Calculated properties

Formula & Space group & Method & Calculated band gap [eV] \\
\hline
K2Li2Zn3S5 & I-4 & HSE06 & 3.7 \\
GeSi2 & P-6m2 & HSE06 & 0.6 \\